Q: What does PBEsol (partly with r2SCAN force constants) + T-matrix and Boltzmann transport give for Zr on Zn's site in ZnInGaO4 (space group R3m) (ordered model, charge +2, no free-carrier scattering, 1e20 defects/cm³) (remark: the same calculation in r2SCAN missed its lab check on dopants that give free carriers; the defect's scattering is probably a little low; the real, disordered material conducts heat much less well)?
A: The κ_lat perpendicular to c at 300 K is 22.4 W/(m·K) and the phonon thermal conductivity parallel to the c-axis at T = 300 K is 17.0 W/(m·K).

Q: What does r2SCAN give for an O atom (bonded to 2 In and 1 Ga; to 2 In, 1 Ga and 1 Zn without the defect; 3.11 Å from the defect) at an O vacancy holding one H (charge -1; as H on metal; the missing O was bonded to 2 Ga and 1 Zn; nearest metals Ga at 1.7 Å, Ga at 1.9 Å, Zn at 2.4 Å, Ga at 2.6 Å and Ga at 3.7 Å) in amorphous phase of In-Ga-Zn-O with 2:1:1 cation stoichiometry (remark: such values missed their lab check; a learned potential made the glass; the structure isn't a minimum in HSE06; metals trap two of the electrons, and in HSE06 such forms are almost never as stable as charge +1)?
A: The ¹⁷O quadrupole coupling C_Q (eQV_zz/h) is 5.39 MHz and the EFG tensor asymmetry is 0.50.

Task: estimate the DD-r2SCAN result for F on O's site next to F on O's site in monoclinic HfO2 (space group P21/c) (in its lowest form at each charge) (remark: not checked against measurements).
Answer: Ω_rel for q = -1 with EF at the valence-band maximum -0.9 Å^3 and defect relaxation volume in charge state -1 at EF = E_CBM -2.1 Å^3

Task: estimate the LAK ΔSCF on r2SCAN geometries result for an O atom (of a hydroxyl; neighbours Zn at 2.00 Å (which has 4 O), In at 2.28 Å (5 O), In at 2.42 Å (3 O); H at 0.979 Å; 0.98 Å from the defect) at interstitial H (charge -1; as a hydroxyl; nearest metals Zn at 2.5 Å, Zn at 2.6 Å, In at 2.7 Å, In at 2.8 Å and Zn at 2.9 Å) in amorphous phase of In-Ga-Zn-O with 1:1:4 cation stoichiometry (remark: a learned potential made the glass; it may ionize in a larger cell; metals trap two of the electrons, and in HSE06 such forms are almost never as stable as charge +1; without the cell's charged background, about 0.2 eV higher per unit of positive charge).
Answer: O 1s binding energy relative to the average for oxygen in the defect-free film 1.74 eV

Task: estimate the scalar-relativistic r2SCAN result for an isolated pair of neutral Si and Pt atoms (lowest electronic state found, spin-unrestricted).
Answer: spin-squared expectation value ⟨S²⟩ at 2 Å 0.00

Q: What does ωB97M-V//ωB97X-D3(BJ) give for gaseous Sn(OMe) (name: methoxotin) (remark: not checked against measurements)?
A: The ionisation energy (vertical) is 6.73 eV, the adiabatic ionization energy is 6.41 eV, the vertical EA is 0.74 eV, the adiabatic electron affinity is 0.89 eV and the anion vertical detachment energy is 0.98 eV.

Task: estimate the PBEsol result for B2 YAl.
Answer: length of lattice vector a 3.564 Å
Measurements on it find a = 3.754 Å (CsCl type, 298 K).

Q: What does PBEsol ΔSCF on r2SCAN+rVV10 geometries give for a surface Si atom (bonded to 2 Si and 4 Ti, and to Si of the adsorbate; 0.1 Å above the adsorbate-free surface's top heavy atom; one of 2 alike) beside reacted SiH2I2 (split into SiH2 (on Si and Ti) and 2 × I (on Ti)) on bare (001) surface of C54-TiSi2 (adsorption density 0.64 nm⁻²) (remark: its lab check passed, but had no case like this; the thin slab distorts; the surface is metastable, as it has a lower form; other products may be lower)?
A: The BE(Si 2p3/2) relative to the Fermi edge with single-line experimental calibration is 99.33 eV and the Si 2p3/2 BE shift from the substrate signal is 0.18 eV.

Task: estimate the HSE06 + Boltzmann transport with a constant relaxation time result for tetragonal AuPb3 (space group I-42m) (structure optimized with r2SCAN) (remark: the same calculation in r2SCAN missed its lab check on Hall coefficients for a constant mean free path; a component's sign depends on the scattering that is assumed).
Answer: normal Hall coefficient at 295 K (low field along a, negative for n-type conduction) 2.35 ×10⁻¹⁰ m³/C, low-field ordinary Hall coefficient RH at 295 K for B ∥ c 2.12 ×10⁻¹⁰ m³/C and direction-averaged initial slope dρ_H/dB of the ordinary Hall resistivity at 295 K (negative if electron-like) 2.28 ×10⁻¹⁰ m³/C

Task: estimate the transition-state theory with Eckart tunneling on r2SCAN-D4//ωB97X-D3(BJ) result for the gas-phase reaction Hf(MeCp)2(CH3)2 + Si(NH2)4 → Hf(MeCp)2(CH3)(NH2) + Si(CH3)(NH2)3 (second reactant: a molecular model of an amino group; surface modeled: silicon nitride) (remark: not checked against measurements; another of the model's groups binds in the highest saddle, which may lie too low; part of the path wasn't followed, so the barrier may be higher).
Answer: log10 of the high-pressure-limit rate constant (cm³ molecule⁻¹ s⁻¹) at 100 °C -31.1, log10 of the high-pressure-limit rate constant (cm³ molecule⁻¹ s⁻¹) at 200 °C -28.2, log10 of the high-pressure-limit rate constant (cm³ molecule⁻¹ s⁻¹) at 300 °C -26.2 and log10 of the high-pressure-limit rate constant (cm³ molecule⁻¹ s⁻¹) at 400 °C -24.9

Q: What does r2SCAN give for Hf2S (space group P63/mmc)?
A: The length of lattice vector a is 3.380 Å and the length of lattice vector c is 11.750 Å.
Experimentally, it has a = 3.37, c = 11.79 Å (anti-2Ha-NbS2 type).

Task: estimate the harmonic transition-state theory on rev-vdW-DF2 result for the reaction HCHO* → HCO* + H* on Ni/Si-terminated NiSi(111) (remark: this method missed its lab check on barriers).
Answer: log10 k_fwd (s⁻¹) at 200 °C 4.5, log10 k_fwd (s⁻¹) at 300 °C 6.0, log10 k_fwd (s⁻¹) at 400 °C 7.0, lg(k_rev/s⁻¹) at 300 °C, site-normalised, unit coverages 4.6 and common logarithm of the reaction probability per molecule striking the surface from the gas at 300 °C 0.0

Task: estimate the transition-state theory on r2SCAN+rVV10 result for the reaction Si-C + NH3 → Si-NH2 + H-C of one molecule with one Si-C bond in amorphous SiBCN with 8% H (modelled as Si28B24N54C8H10) (at one 1.77 Å bond picked for a low transition state and for a low product, with the attacked Si bonded to 2 N and 1 C, and the leaving C to 1 B and 2 Si at angles of 110° and 117° to the bond) (remark: not checked against measurements; the glass is a bond-switching model; this glass's gap and easiest reactions may be those of defects; may be several orders of magnitude too high; the attacked bond doesn't fully break; no tunnelling or back reaction).
Answer: log10 of the rate constant in s⁻¹ from the pre-reaction complex at 25 °C -8.3 and log₁₀ k_eff (effective rate per bond in s⁻¹, equilibrium with 1 bar gas, 25 °C) -8.3

Q: What does RPBE//r2SCAN+rVV10 give for the reaction As2(g) → As2* (adsorption of a growth species) on bare c(4×4)β-reconstructed GaAs(001) surface (surface supercell of 1.28 nm²) (remark: not checked against measurements; a bond of the slab itself opens; includes a rearrangement of the surface)?
A: The ΔE_ads (negative when energetically favorable) is -0.27 eV.

Task: estimate the transition-state theory on r2SCAN+rVV10 result for the reaction [C4H4N]* + Hf(NMe2)4 → NMe2* + [C4H4N]Hf(NMe2)3* (Hf(NMe2)4 = tetrakis(dimethylamido)hafnium) at a full inhibitor layer of pyrrole (bound by pyrrole → C4H4N* + ½ H2; 4.0 per nm²), less one molecule per cell, on bare Cu(111) surface (supercell area 1.48 nm², p_gas = 10 Pa) (remark: not checked against measurements; the product can fall back, so it assumes a further step that takes 1 s; with estimated vibrations).
Answer: log10 of the net rate per site in s⁻¹ at 150 °C, ignoring competing reactions -3.1, log10 of the net rate per site in s⁻¹ at 250 °C, ignoring competing reactions -6.0 and log10 of the net rate per site in s⁻¹ at 350 °C, ignoring competing reactions -8.0

Task: estimate the r2SCAN-D4//ωB97X-D3(BJ) result for SbBr2⁺ formation from gas-phase SbFBr2 (e⁻ + SbFBr2 → SbBr2⁺ + F + 2e⁻) (remark: not checked against measurements).
Answer: thermochemical threshold at 0 K 12.64 eV

Task: estimate the transition-state theory on rev-vdW-DF2//r2SCAN+rVV10 result for the reaction [C10H22Si]H* + RuO4 → [C10H22Si]ORuO2(OH)* at a full inhibitor layer of (dimethylamino)dimethyl(octyl)silane (bound by SiMe2(nOct)(NMe2) + H* → SiC10H23* + C2H7N; 0.7 per nm²) on methyl-functionalized amorphous SiO2 (model of SiOCH) with 2.8 Si-CH3/nm² and 1.4 OH/nm² (supercell area 1.45 nm², p_gas = 10 Pa) (remark: not checked against measurements; one patch of a glass that a learned potential made; the slab may have a lower form; with estimated vibrations).
Answer: activation energy of the reaction from the adsorbed state, from the local Arrhenius slope at 250 °C 0.84 eV, log10 of the first-order rate constant for reaction of the adsorbed species, in s⁻¹, at 250 °C 4.0, log kb (base 10, backward reaction, s⁻¹) at 250 °C 3.0 and log₁₀ of the forward reaction rate per surface site (s⁻¹) at 250 °C, back reaction ignored -4.9

Task: estimate the HSE06-D3(BJ)//r2SCAN+rVV10 result for the etch step *Al + *OH + HF(g) + HF(g) → *Al-F + HF(g) + H2O(g) (HF turning OH into H2O, with a second HF as the proton's relay) on a-Al2O3 with 7.2 OH/nm² (cell area 1.11 nm²) (remark: not checked against measurements; one patch of a glass that a learned potential made; the surface is metastable, as it has a lower form).
Answer: transition-state energy vs. reactants at infinite separation -1.12 eV, barrier for the reverse step, starting from the adsorbed products 0.47 eV and largest cumulative energy rise from any state to a later one on the reaction and desorption pathway 0.99 eV

Q: What does harmonic transition-state theory on RPBE//rev-vdW-DF2 give for *CH2NH → *CH2N + *H over W(110)?
A: The log10 k_fwd (s⁻¹) at 200 °C is 3.7, the log10 k_fwd (s⁻¹) at 300 °C is 5.4, the log10 k_fwd (s⁻¹) at 400 °C is 6.6, the lg(k_rev/s⁻¹) at 300 °C, site-normalised, unit coverages is -1.1 and the common logarithm of the reaction probability per molecule striking the surface from the gas at 300 °C is 0.0.

Q: What does r2SCAN ΔSCF give for an In atom (neighbours O at 2.13, 2.16, 2.17, 2.19 and 2.34 Å; H at 1.89 Å; nearest metal Ga at 3.24 Å; 1.89 Å from the defect) at interstitial H (charge -1; as H on metal; nearest metals In at 1.9 Å, In at 2.0 Å, Ga at 2.8 Å, Ga at 3.2 Å and In at 3.4 Å) in amorphous In-Ga oxide (In:Ga = 3:1) (remark: not checked against measurements; a learned potential made the glass; usually not the lowest form at this charge; without the cell's charged background, about 0.2 eV higher per unit of positive charge)?
A: The In 3d binding energy relative to the average for indium in the defect-free film is -0.52 eV.

Q: What does RPBE give for C at the Cu(111)/Ta2N(0001) coincidence interface (trigonal Ta2N, Ta-terminated) (one solute atom per 0.72 nm², with Ta2N strained -1.2% and -1.2% to fit a 13:9 surface-cell match at 13.9° rotation) (remark: not checked against measurements; an idealized interface, with no sites tried inside the Ta2N)?
A: The minimum segregation energy over all sites, relative to an interstitial site in bulk Cu (negative if bound) is -1.94 eV.

Task: estimate the r2SCAN+rVV10 result for a regular Si-N bond near the interface of nitrided SiO2 on 4H-SiC(11-20) (0.8 Å into the 4H-SiC from interface 1, total charge 0, reaction: among the atoms of Si-N + HF, a step that breaks F-H and forms Si-F and N-H) (remark: one path at one site in one model; a more direct path may be much lower; not checked against measurements).
Answer: forward energy barrier 1.54 eV and reverse barrier 1.09 eV

Q: What does HSE06 give for lithium substituting for carbon (LiC) in 4H-SiC (Wyckoff 2a site with 4 Si neighbours, mean distance 1.89 Å, chemical potentials set to the elemental phases) (remark: not checked against measurements)?
A: The defect formation energy at the valence band maximum (q = -1) is 8.68 eV.

Task: estimate the rev-vdW-DF2 result for the band of the N-H stretch of hydrogen-bonded NH2 bonded to two Si (the lower in wavenumber of 2 such; one mode per cell) at the reacting site after the step N-H* + MoF6 → N-MoF5* + HF on (0001)-oriented β-Si3N4 with 6.0 NH2 and 6.0 NH surface species per nm² (simulation cell of 1.5 nm²) (remark: the product may have lower forms).
Answer: average length of the stretching bonds 1.062 Å

Task: estimate the RPBE ΔSCF on r2SCAN+rVV10 geometries result for an O atom (in C4CrO4; bonded to C, and to Ru of the surface; O-C 1.21 Å, O-surface Ru 2.24 Å) of reacted Cr(CO)6 (split into C4CrO4 (on Ru) and 2 × CO (on Ru)) on bare Ru(0001) (coverage 0.99 per nm²) (remark: its lab check passed, but had no case like this; other products may be lower).
Answer: BE(O 1s) relative to the Fermi edge with single-line experimental calibration 531.33 eV

Q: What does RPBE//rev-vdW-DF2 give for dissociation of adsorbed C2H5 into CH3CH* and H* on Si-terminated t-WSi2(112) (tetragonal) (remark: the barrier may be too low, as DFT didn't follow the whole path)?
A: The Ea from the adsorbed reactant is 1.80 eV.

Task: estimate the scalar-relativistic r2SCAN result for a neutral Co atom interacting with a neutral Kr atom in vacuum (putative electronic ground state).
Answer: energy spacing of the two most stable electronic configurations identified at an interatomic distance of 1.5 Å 0.51 eV, energy spacing of the two most stable electronic configurations identified at an interatomic distance of 1.6 Å 0.58 eV, energy spacing of the two most stable electronic configurations identified at an interatomic distance of 1.8 Å 0.29 eV, energy spacing of the two most stable electronic configurations identified at an interatomic distance of 2 Å 0.07 eV, energy spacing of the two most stable electronic configurations identified at an interatomic distance of 2.2 Å 0.08 eV and energy spacing of the two most stable electronic configurations identified at an interatomic distance of 2.4 Å 0.06 eV

Task: estimate the ωB97X-D3(BJ) result for gaseous WCl5(PMe3) (name: pentachloro(trimethylphosphine)tungsten).
Answer: zero-point energy EZP 3.351 eV

Task: estimate the r2SCAN + dilute-defect thermodynamics result for a platinum antisite on the aluminum site (PtAl) in cubic PtAl2 (space group Fm-3m) (remark: not checked against measurements).
Answer: effective defect formation energy E_f,eff from the local Arrhenius slope of concentration at 300 °C, stoichiometric compound 2.67 eV, E_f^eff (300 °C, 0.2 at.% excess Al) 4.16 eV and E_f^eff (300 °C, 0.2 at.% excess Pt) 1.92 eV

Q: What does PBEsol give for the band of the torsion of NH2 bonded to Al (mixed with the wag of NH2 bonded to Al; the lower in wavenumber of 2 such; one mode per cell) on AlN(0001) with Al on-top site coverages θ(NH2) = 0.75 and θ(NH3) = 0.25 (simulation cell of 1.0 nm²) (remark: not checked against measurements; the slab has an unscreened polarization field; rough, from few k-points)?
A: The IIR per cell (in-plane, x + y) is 0.0 km/mol.

Q: What does r2SCAN+rVV10//rev-vdW-DF2 give for Rh(111): cyclo[C(CHCH3)CHCHCHCH]* → cyclo[C(CHCH2)CHCHCHCH]* + H* (remark: the same calculation in rev-vdW-DF2 missed its lab check; the slab's lower magnetic state isn't used)?
A: The Ea from the adsorbed reactant is 0.57 eV and the transition-state energy referenced to the vapour-phase reactant is -3.59 eV.

Q: What does r2SCAN with HSE06 band edges give for silicon substituting for zirconium (SiZr) in orthorhombic ZrO2 (space group Pca2_1) (remark: a further charge may be stable)?
A: The most positive thermodynamically stable charge state is 0.00 e and the lowest charge state that is stable is -2 e.